DFT results

As3Ga3InSb in Amm2, #38, [010]–[100] shear strain: +4.5% by GGA-PBEsol → calculated band-gap energy 0.00 eV
C2Cs2Pd in P-3m1, #164 by HSE → calculated band-gap energy 2.49 eV